Calculated properties

Crystal, Space group, Functional, Average distance from Zr to its 12 nearest neighbors [angstrom]
orthorhombic Be8Hf3Zr, Fmmm, r2SCAN, 2.716
ZrTi2Nb3Ni9, P1, r2SCAN, 2.728